[HSE06 ΔSCF on r²SCAN+rVV10 geometries] α-cristobalite SiO₂(101) with 4.9 Q³ silanols/nm², surface O atom (bonded to Si, and to Si of the adsorbate; 0.1 Å above the adsorbate-free surface's top heavy atom) beside the adsorbed product of the step O-H* + SiHCl3 → O-SiHCl2* + HCl, areal coverage of 0.61 per square nanometer (remark: its lab check passed, but had no case like this; the product may have lower forms): oxygen 1s ionisation energy referred to the adsorbate-free surface's vacuum level after calibration against a single measured line = 538.59 eV, O 1s BE shift from the substrate signal = 0.64 eV
[r²SCAN ΔSCF on r²SCAN+rVV10 geometries] monoclinic HfO₂(001) after fluorination, with 7.6 F atoms/nm² in bridge sites, O atom (bonded to H and C, and to Hf of the surface; donating an H bond to O) of intact adsorbed MeOH, areal coverage of 0.95 per square nanometer (remark: its lab check passed, but had no case like this; one of several forms of this termination; the surface is metastable, as it has a lower form): oxygen 1s ionisation energy referred to the adsorbate-free surface's vacuum level after calibration against a single measured line = 539.39 eV, O 1s BE shift from the substrate signal = 2.95 eV, initial-state component of the O 1s binding energy shift with respect to the substrate line = 1.33 eV, O 1s XPS shift due to final-state effects, measured from the substrate's own peak = 1.62 eV
[PBEsol ΔSCF on r²SCAN+rVV10 geometries] hydroxylated α-Al2O3(0001), with 15.3 bridging OH per nm², surface O atom (bonded to H and 2 Al, and to Zr of the adsorbate; level with the adsorbate-free surface's top heavy atom) beside the adsorbed product of the step O-H* + O-ZrCl3* → (O)2ZrCl2* + HCl (earlier: ZrCl4 binds at O-H and loses Cl as HCl), coverage 0.73 per nm² (remark: its lab check passed, but had no case like this; the product may have lower forms): oxygen 1s ionisation energy referred to the adsorbate-free surface's vacuum level after calibration against a single measured line = 535.76 eV, O 1s BE shift from the substrate signal = 1.42 eV